{"formula": "near-interface O vacancy in SiO2/Si(001)", "case": "0.2 Å into the Si from interface 2, at a site bonded to 2 Si", "xc": "HSE06", "remark": "one site in one model; this method missed its lab check", "Fermi contact coupling of 29Si at the atom carrying the most spin, charge state +1 [MHz]": -383.3}
{"formula": "interstitial C near the interface of SiO2 on the polar faces of 4H-SiC", "case": "0.9 Å into the amorphous SiO2 from interface 1, the Si face, (0001), of 4H-SiC against SiO2, bonded to 1 C + 1 O + 1 Si at charge +2, bonded to 1 C + 2 Si at charge -2", "xc": "HSE06", "remark": "one site in one model; the defect moves or rebonds away from this site; this method missed its lab check", "Fermi contact coupling of 29Si at the atom carrying the most spin, charge state -1 [MHz]": -594.4}